formula	space group	method	result
Bi₂CuFeO₆	R3	r2SCAN+U shifted to the HSE06 gap	computed absorption edge offset above Eg 0.41 eV; direct optical absorption onset E_onset at 10 μm⁻¹ 1.80 eV; α at 589 nm (direct transitions only) 43 per μm; ideal PCE at 0.5 μm absorber thickness (direct transitions only) 20.4 %
Ti₃V₂O₉	C2/c	r2SCAN+U	effective hole mass along a direction tilted 6° from the c axis 7.4 mₑ; hole effective mass along [010] 10 mₑ; valence-band hole effective mass at an angle of 6° to the reciprocal axis a* 33 mₑ